ErWB2 (erbium tungsten boride) (Pnma) | GGA-PBE | K0 195 GPa
Sr2MgB2O6 (C2/m) | r2SCAN meta-GGA | K0 109 GPa
Li2CuAg2Al intermetallic (I4/mmm) | r2SCAN meta-GGA | K0 67 GPa
Y3Cu2BeAl3 intermetallic (P-62m) | r2SCAN meta-GGA | K0 87 GPa